crystal & space group & functional & result \\
\hline
triclinic C$_8$H$_{12}$Cl$_6$N$_6$O$_2$Sn & P-1, No. 2 & r2SCAN+rVV10 & hole effective mass along [110] 2.9 mₑ; effective hole mass 15° away from the [1−11] direction 11 mₑ \\
orthorhombic Ca$_2$PtSi$_3$ & Fmmm, No. 69 & r2SCAN meta-GGA & volume-specific absorption cross-section σ$_{abs}$/V of a small sphere in H₂O (400–700 nm) 12 μm²/μm³; volume-specific absorption cross-section σ$_{abs}$/V of a small sphere in H₂O (700–1350 nm) 8.5 μm²/μm³ \\